First-principles data

r2SCAN run on W-Co-Be compound WCoBe (Imma, #74) finished: volume per atom = 11 Å³/atom
r2SCAN run on SnB₃O₆ (P2₁/c, #14) finished: volume per atom = 13 Å³/atom